Simulation summary

According to r2SCAN, a (0 0 1)-oriented surface of PtSbAs (P2₁3, No. 198) (6.2 Å thin film) has an ionization energy of 5.01 eV.
At the OFR2 level, the Fe-Pt-Au compound Fe₂PtAu (P4/mmm, No. 123) (remark: doubtful: it includes the strain energy of another functional's geometry) shows a formation energy of -0.03 eV per atom.